DFT results

## free pair of neutral magnesium and silver atoms, minimum-energy electronic state among those found
scalar-relativistic r2SCAN results
energy of the next electron configuration found above the lowest (1 Å apart): 0.33 eV
energy of the next electron configuration found above the lowest (1.1 Å apart): 0.02 eV
energy of the next electron configuration found above the lowest (1.2 Å apart): 0.30 eV
energy of the next electron configuration found above the lowest (1.3 Å apart): 0.53 eV
energy of the next electron configuration found above the lowest (1.4 Å apart): 0.71 eV
energy of the next electron configuration found above the lowest (1.5 Å apart): 0.86 eV